Simulation summary

tetragonal Mg₂ZnO₃ (I4/mmm) (+1.2% uniaxial strain along [110]) was studied in AM05, where its average volume per atom equals 9.7 Å³/atom.
trigonal ordered Ge₀.₂₅Si₀.₇₅ (P3m1) was studied in PET-MAD-S 1.6 (machine-learned potential), where its average volume per atom equals 20.8 Å³/atom.